formula; case; functional; remark; core-level As 3d5/2 binding energy (from the vacuum level of the adsorbate-free surface, calibrated to one measured line) [eV]
bare (110) face of GaAs; "surface As atom (bonded to 2 Ga, and to O of the adsorbate; 0.2 Å above the adsorbate-free surface's top heavy atom) beside intact adsorbed RuO4, adsorbed at a surface density of 0.74 × 10¹⁴ per cm²"; PBEsol ΔSCF on r2SCAN+rVV10 geometries; "its lab check passed, but had no case like this; partly dissociated, with a bond stretched by over 18%; its calibration, in a metal, may not carry over; a bond of the surface opens"; 46.19